At the r²SCAN+U level, Mn3Ni2Cd3O8 [#21] (remark: the magnetic order is undecided) shows a net magnetic moment μ of 0.31 Bohr magnetons per atom.
According to r²SCAN+rVV10, Mn2Zn4Sr2As2Te5 [#119] has a net magnetic moment μ of 0.00 Bohr magnetons per atom.